Simulation summary

a LiRuO3(001) slab [Pnma, No. 62] (10.0 Å film) was studied in r²SCAN, where its work function equals 5.80 eV.
CaScAu4 [P4/mmm, No. 123] was studied in r²SCAN, where its formation energy equals -0.76 eV/atom.
Neutral Cu at an interstitial site in ordered HfS0.2Se1.8 [P3m1, No. 156] (60-atom cell) was studied in rVV10 (remark: doubtful), where its net spin moment of the cell equals 0.240 μB and its largest spin moment on one atom equals 0.031 μB.
BaMg4Ge2Si [P4/mmm, No. 123] was studied in LDA, where its density of states within about 0.4 eV of the Fermi level equals 0.197 states/eV per atom.